DFT results

| formula | symmetry | case | measured | method | remark | ΔH_f [eV/atom] |
|---|---|---|---|---|---|---|
| triclinic CdHgZn2S4 | No. 1 | - | - | HSE06 hybrid DFT | - | -0.7 |
| tetragonal KBiNb2O6 | No. 121 | - | - | r2SCAN meta-GGA | - | -2.3 |
| orthorhombic Ta2Nb3Pd | No. 65 | - | - | r2SCAN meta-GGA | - | -0.1 |
| Ti5Co4Pt | P4/mmm | - | - | optB88-vdW | doubtful: it includes the strain energy of another functional's geometry | -0.5 |
| monoclinic Pb2Cd6Se7S | No. 8 | - | - | r2SCAN meta-GGA | - | -0.6 |
| monoclinic CuMn2Se4 | No. 12 | - | - | r2SCAN+rVV10 | doubtful: it includes the strain energy of another functional's geometry | -0.6 |
| orthorhombic Pb5STe4 | No. 44 | - | - | MACE-MPA-0 (machine-learned potential) | - | -0.4 |
| triclinic Zn2Si2PSb2As | No. 1 | P1-ordered, unlike-pair fraction 50% | - | HSE06 hybrid DFT | - | -0.1 |
| trigonal ZnS | No. 156 | - | ZnS (zinc blende, F-43m): formation enthalpy = -1.05 eV/atom (298 K) | HSE06 hybrid DFT | doubtful: it includes the strain energy of another functional's geometry | -0.9 |
| B2Al3NP4 | R3m | - | - | DFT (PBEsol) | - | -0.4 |
| orthorhombic Nb2Ga3 | No. 63 | - | - | optPBE-vdW | doubtful: it includes the strain energy of another functional's geometry | -0.1 |
| Y2Cu4Sb5 | I4/mmm | - | - | r2SCAN+rVV10 | - | -0.5 |
| hexagonal Ni3AuSn2 | No. 191 | P6/mmm-ordered, unlike-pair fraction 33% | - | r2SCAN meta-GGA | - | -0.1 |
| tetragonal Ta4Fe5Ge | No. 123 | - | - | MS-B86bl | doubtful: it includes the strain energy of another functional's geometry | -0.2 |
| rhombohedral Ba6Pt5O15 | No. 155 | - | - | r2SCAN meta-GGA | - | -1.8 |
| MoGe3S4Se4 | P3m1 | - | - | DFT-LDA | doubtful: it includes the strain energy of another functional's geometry | -0.3 |